DFT results

With PBEsol on HSE06 geometries, we obtain for a Sc dopant on a Hf site paired with a W dopant on a Hf site in monoclinic hafnium dioxide (charge +2, spin 1/2, about C1 symmetry) a total spin population on the Hf atoms of -0.04 electrons, a total spin population on the O atoms of 1.05 electrons, a total spin population on the Sc atoms of -0.01 electrons and a total spin population on the W atoms of 0.00 electrons.